First-principles data

* orthorhombic AlInN4Sc2 (space group Pmmm), pressurized to 20 GPa: PBEsol lattice constant a 3.021 Å, lattice constant b 4.336 Å, lattice constant c 6.115 Å, density 5.966 g/cm³, mean distance to the nearest neighbour 2.097 Å, shortest distance from Sc to its first shell of neighbours 2.120 Å
* rhombohedral Ba6Cr2O18W3 (space group R-3m): PBE+U lattice constant a 5.761 Å, lattice constant c 42.41 Å
* GaAl2 (space group P-3m1), +1.5% uniaxial strain along [0001]: PBE lattice constant a 2.887 Å, lattice constant c 7.189 Å, density 3.959 g/cm³, mean distance to the nearest neighbour 2.886 Å, shortest distance from Ga to its first shell of neighbours 2.887 Å, longest distance from Ga to its first shell of neighbours 2.936 Å
* tetragonal Co4RuSi10 (space group I4/mmm), -2% (001) biaxial strain: PBE lattice constant a 3.701 Å, lattice constant c 28.68 Å, density 5.221 g/cm³, mean distance to the nearest neighbour 2.315 Å, shortest distance from Si to its first shell of neighbours 2.295 Å, longest distance from Si to its first shell of neighbours 2.757 Å